Computed values

PET-MAD-S 1.6 (machine-learned potential) gives rhombohedral KCd2Zn2As3 (space group No. 166) a lowest optical phonon at the zone centre (negative if imaginary) of 25.29 cm⁻¹. HSE predicts that the (11-20) surface plane of trigonal TlGeSbBr6 (space group No. 149) (thickness t = 3.6 Å) has a surface energy of 0.09 J/m2. r²SCAN predicts that the (010) surface plane of monoclinic MgSiPAs (space group No. 9) (thickness t = 8.3 Å) has an ionization potential of 5.38 eV. HSE12s+SOC predicts that cubic NbSi (space group No. 198) has a density of states within about 0.2 eV of the Fermi level of 0.324 states/eV per atom. r²SCAN predicts that S-site Cl (3-fold site) in a sheet of ZrS3 (dopant: Cl, 16.7%) (remark: doubtful: the k-mesh, or the interpolation on it, may be too coarse) has a work function of 5.19 eV. HSE predicts that InGaAl6Sb8 (space group Cm) (remark: doubtful: it includes the strain energy of another functional's geometry) has an energy of mixing from InAl3Sb4 and GaAl3Sb4 in the P3m1 structure of -0.347 meV/atom. r²SCAN predicts that the (100) surface of Fr2NbSeBr5 (space group I4mm) (7.6 Å film) has an electron affinity of 4.50 eV. PET-MAD-S 1.6 (machine-learned potential) predicts that neutral Ti on the Te site in tetragonal TiTe (space group No. 129) (32-site supercell, μ_Ti at the Ti-rich limit) (remark: doubtful: it includes the strain energy of another functional's geometry) has a formation energy of 1.13 eV. HSE06+D3 gives a two-dimensional structure of triclinic AsNbO4 (space group No. 2) (layer number N = 1) a cleavage energy of 0.19 J/m2. GGA-PBEsol gives Sb-site Te in rhombohedral ordered ScAs0.5Sb0.5 (space group No. 166) (1 in every 7 substituted) a substitution energy of -0.86 eV. HSE gives orthorhombic MgZn2Te3 (space group No. 36) a lattice constant a of 4.405 Å, a lattice constant b of 7.235 Å and a lattice constant c of 11.73 Å. r²SCAN predicts that neutral Pt on the Sc site (15-fold site) in orthorhombic Sc3PtC (space group No. 74) (calculated in a cell of 30 atoms) has a largest shift of a host atom of 0.269 Å.